Simulation summary

## Zr2BTe (11-20) surface (P63/mmc), slab thickness = 9.0 Å
DFT-PBEsol results
DOS near E_F (about ±0.2 eV): 0.487 states/eV per atom

## magnesium titanium trioxide perovskite (Pnma)
optPBE-vdW results
remark: doubtful: it includes the strain energy of another functional's geometry
E_form: -3.1 eV/atom
measured: MgTiO3 (trigonal, R-3): formation enthalpy = -1572.6 kJ/mol (298 K)